First-principles data

We ran r2SCAN+rVV10 on YRhOsS5 (P-1) and found that its theoretical band gap is 0.00 eV.
We ran r²SCAN on ZrMg3O5 (C2/m) and found that its theoretical band gap is 3.29 eV.
When HgAgF2 (I4/mmm) is calculated with GW (G0W0 from r2SCAN), the theoretical band gap is 1.43 eV.
When Mn3MoO6 (R3) is calculated with r²SCAN, the theoretical band gap is 0.86 eV.
When MnNH (P4/nmm) is calculated with HSE06, the theoretical band gap is 2.22 eV.
We ran HSE06 on NbOF (P-1) and found that its theoretical band gap is 0.62 eV.
When MnLi2N2 (Ibam) is calculated with r²SCAN, the theoretical band gap is 0.58 eV.
We ran r²SCAN on SnPdCa2O6 (P21/m) and found that its theoretical band gap is 1.39 eV.